[PBEsol] trigonal Y2Cu6Al(10-10) surface (space group P-3m1, trigonal), 13.9 Å film: surface energy per unit area = 1.42 J m-2
[LDA] tetragonal LaCuNiGe2(100) surface (space group P4/nmm, tetragonal), 8.4 Å film (remark: doubtful: it includes the strain energy of another functional's geometry): surface energy per unit area = 1.53 J m-2
[MACE-MPA-0+D3(BJ) (machine-learned potential)] orthorhombic CsTlCu2Cl4(100) surface (space group I222, orthorhombic), 7.4 Å film: surface energy per unit area = 0.18 J m-2
[HSE06] tetragonal Mg2AgAlS4(100) surface (space group I-42m, tetragonal), 14.2 Å film: surface energy per unit area = 0.86 J m-2
[MACE-MPA-0 (machine-learned potential)] monoclinic AlB5N6(100) surface (space group C2, monoclinic), 4.0 Å film: surface energy per unit area = 1.90 J m-2
[EAM (force field)] orthorhombic MoPt6Ni5(001) surface (space group Immm, orthorhombic), 17.1 Å film: surface energy per unit area = 2.35 J m-2
[EAM (force field)] tetragonal Co2NiAg(100) surface (space group I4/mmm, tetragonal), 5.4 Å film: surface energy per unit area = 1.52 J m-2
[PBEsol] orthorhombic Ni5Si(010) surface (space group Cmmm, orthorhombic), 10.2 Å film: surface energy per unit area = 2.64 J m-2
[PET-OMat-S (machine-learned potential)] Hf5Ru4Co (space group P4/mmm), (110) surface, 9.1 Å film: surface energy per unit area = 2.03 J m-2
[r2SCAN] CuSnSb (space group P3m1), (11-20) surface, 8.1 Å film: surface energy per unit area = 0.70 J m-2
[LDA] orthorhombic TiV2Si6(001) surface (space group C222, orthorhombic), 12.8 Å film (remark: doubtful: it includes the strain energy of another functional's geometry): surface energy per unit area = 2.53 J m-2
[LDA] monoclinic TiTa2W8(100) surface (space group C2/m, monoclinic), 15.6 Å film (remark: doubtful: it includes the strain energy of another functional's geometry): surface energy per unit area = 3.83 J m-2
[r2SCAN-L] monoclinic Hf2PdSi2(100) surface (space group C2/m, monoclinic), 13.4 Å film (remark: doubtful: it includes the strain energy of another functional's geometry): surface energy per unit area = 1.98 J m-2
[r2SCAN+D4] orthorhombic SrMgAg(100) surface (space group Pnma, orthorhombic), 7.7 Å film (remark: doubtful: it includes the strain energy of another functional's geometry): surface energy per unit area = 0.75 J m-2
[PET-OMat-S (machine-learned potential)] rhombohedral Nb2GaC(11-20) surface (space group R-3m, rhombohedral), 7.8 Å film: surface energy per unit area = 2.25 J m-2
[WC] L12 AgCu3(111) surface, 8.6 Å film (remark: doubtful: it includes the strain energy of another functional's geometry): surface energy per unit area = 1.34 J m-2
[mBEEF] tetragonal Ni4Si(110) surface (space group I4/m, tetragonal), 11.5 Å film (remark: doubtful: it includes the strain energy of another functional's geometry): surface energy per unit area = 2.48 J m-2
[SCAN+rVV10] monoclinic Y8Ag2Ga(110) surface (space group C2/m, monoclinic), 9.8 Å film (remark: doubtful: it includes the strain energy of another functional's geometry): surface energy per unit area = 1.34 J m-2
[HSE06] tetragonal ZrNi2Si2(100) surface (space group I4/mmm, tetragonal), 5.6 Å film (remark: doubtful: it includes the strain energy of another functional's geometry): surface energy per unit area = 2.47 J m-2
[HSE06] trigonal LaVN2(10-10) surface (space group P3121, trigonal), 16.0 Å film (remark: doubtful: it includes the strain energy of another functional's geometry): surface energy per unit area = 0.90 J m-2
[BEEF-vdW] tetragonal Ti2TaZn(110) surface (space group P4/mmm, tetragonal), 6.8 Å film (remark: doubtful: it includes the strain energy of another functional's geometry): surface energy per unit area = 1.99 J m-2
[HSE06] TaCu2 (space group P6/mmm), (11-20) surface, 8.4 Å film (remark: doubtful: it includes the strain energy of another functional's geometry): surface energy per unit area = 2.39 J m-2
[HISS] trigonal Pb3Sn3S2Se4(10-10) surface (space group P-3m1, trigonal), 10.9 Å film (remark: doubtful: it includes the strain energy of another functional's geometry): surface energy per unit area = 0.28 J m-2
[LDA] orthorhombic ordered Cd0.2Zn0.8Se0.8Te0.2(010) surface (space group Imm2, orthorhombic), 4.1 Å film (remark: doubtful: it includes the strain energy of another functional's geometry): surface energy per unit area = 0.39 J m-2
[LDA] tetragonal Ti2Nb3N5(110) surface (space group I4/mmm, tetragonal), 8.6 Å film (remark: doubtful: it includes the strain energy of another functional's geometry): surface energy per unit area = 1.77 J m-2
[MACE-MPA-0 (machine-learned potential)] tetragonal Hf4NbN4(001) surface (space group I4/m, tetragonal), 9.1 Å film: surface energy per unit area = 1.54 J m-2
[MS-PBEl] orthorhombic TiWB2(010) surface (space group Pmc21, orthorhombic), 9.0 Å film (remark: doubtful: it includes the strain energy of another functional's geometry): surface energy per unit area = 4.09 J m-2
[r2SCAN] orthorhombic CuMoO4(110) surface (space group Cmcm, orthorhombic), 14.4 Å film: surface energy per unit area = 2.15 J m-2
[MS1] orthorhombic Pd8GaGe2(001) surface (space group Immm, orthorhombic), 11.6 Å film (remark: doubtful: it includes the strain energy of another functional's geometry): surface energy per unit area = 1.48 J m-2
[WC] InGaP2 (space group R-3m), (11-20) surface, 6.0 Å film (remark: doubtful: it includes the strain energy of another functional's geometry): surface energy per unit area = 0.82 J m-2
[HSE06] trigonal V2Fe(11-20) surface (space group P-3m1, trigonal), 8.1 Å film (remark: doubtful: it includes the strain energy of another functional's geometry): surface energy per unit area = 3.32 J m-2
[r2SCAN+D3(BJ)-ATM] monoclinic Au3Sn2Sb(001) surface (space group C2/c, monoclinic), 9.5 Å film (remark: doubtful: it includes the strain energy of another functional's geometry): surface energy per unit area = 0.75 J m-2